First-principles data

a regular As-As bond near the interface of Al2O3 on As-terminated In0.5Ga0.5As(001), 1.2 Å into the In0.5Ga0.5As from interface 2, the lower As-terminated (001) face of In0.5Ga0.5As against Al2O3, total charge 0, reaction: As-As + H2O → As-OH + H-As by DFT (r2SCAN) (remark: one path at one site in one model; an end point may not be fully relaxed; not checked against measurements) -> formation energy of the final state from the neutral site and gas-phase H2O 0.37 eV
regular Hf-O bond near the interface of HfO2/nitrided SiO2 on Si(001), 1.1 Å into the amorphous SiO2 from interface 2, the first interface of SiO2 with HfO2, total charge 0, reaction: Hf-O + H2O → Hf-OH + H-O by r2SCAN+rVV10 (remark: one path at one site in one model; the end is hardly a minimum; not checked against measurements) -> formation energy of the final state from the neutral site and gas-phase H2O 1.46 eV
a regular Al-O bond near the interface of amorphous Al2O3 on amorphous SiO2, 0.6 Å into the amorphous Al2O3 from interface 1, total charge 0, reaction: Al-O + H2O → Al-OH + H-O by hybrid DFT (HSE06) (remark: one path at one site in one model; the bonds that change differ from those named; an end point may not be fully relaxed; the path dips below its end; not checked against measurements) -> formation energy of the final state from the neutral site and gas-phase H2O -0.09 eV
regular Si-N bond near the interface of Si3N4 on the polar faces of GaN, 1.1 Å into the amorphous Si3N4 from interface 2, the N face, (000-1), of GaN against Si3N4, total charge 0, reaction: Si-N + H2O → Si-OH + H-N by r2SCAN+rVV10 (remark: one path at one site in one model; the bonds that change differ from those named; an end point may not be fully relaxed; may include a change elsewhere in the stack; the path dips below its end; not checked against measurements) -> formation energy of the final state from the neutral site and gas-phase H2O -0.49 eV
near-interface regular Si–O bond, a-SiO2 on a-InGaZnO4, 0.1 Å into the amorphous InGaZnO4 from interface 2, total charge 0, reaction: Si-O + H2O → Si-OH + H-O by RPBE (remark: one path at one site in one model; the products have a lower arrangement; not checked against measurements) -> formation energy of the final state from the neutral site and gas-phase H2O 1.78 eV